DFT results

compound	space group	case	method	result
PbTe3	P4/nmm	Al substituting for Pb, 1 in 8	DFT (LDA)	D(E) averaged from about 0.4 eV below to about 0.4 eV above E<sub>F</sub> 0.453 states/eV per atom
Mn6CoGe	C2/m	-	DFT-PBEsol	D(E) averaged from about 0.4 eV below to about 0.4 eV above E<sub>F</sub> 1.275 states/eV per atom; spin polarization around the Fermi energy 36.72 %; maximum site-projected spin moment 1.998 μB